Calculated properties

[r2SCAN+rVV10] Ta₃N₅ in non-crystalline form, reaction Ta-N + CH3OH → Ta-OCH3 + H-N of one molecule with one Ta-N bond, representative Ta–N bond of 2.09 Å, attacked Ta 5-coordinated by N, leaving N bonded to 4 Ta at 97°, 99° and 148° to the bond, product state (remark: a learned potential made the glass; other bonds change too; the molecule splits at another bond first; the attacked bond doesn't fully break): net atomic charge on the attacked Ta (Bader) = 2.58 e, AIM charge on the departing nitrogen atom = -1.63 e, atoms-in-molecules (AIM) net charge of the molecule's oxygen = -1.20 e, net atomic charge of the transferred H from Bader analysis = 0.51 e